dissociation of adsorbed SiCl4 into adsorbed SiCl3 and adsorbed Cl on the Si-terminated (011) surface of IrSi (b < a < c setting) precovered with 10.2 P per nm², surface cell area 1.57 nm²; r²SCAN+rVV10//rev-vdW-DF2 (remark: the same calculation in rev-vdW-DF2 missed its lab check on clean surfaces' barriers; DFT didn't follow the whole path; it binds differently on the clean surface); energy of the transition state less that on the clean surface, both relative to the gas: 0.07 eV
monoclinic ZrO2, La_Zr–C_O complex, energetically preferred configuration in each charge state; DD-r²SCAN (remark: not checked against measurements); lowest principal value of the elastic dipole (positive if it expands the crystal) (charge -1, Fermi level at the valence band top): 17.5 eV; middle principal value of the elastic dipole (positive if it expands the crystal) (charge -1, Fermi level at the valence band top): 21.2 eV; highest principal value of the elastic dipole (positive if it expands the crystal) (charge -1, Fermi level at the valence band top): 30.4 eV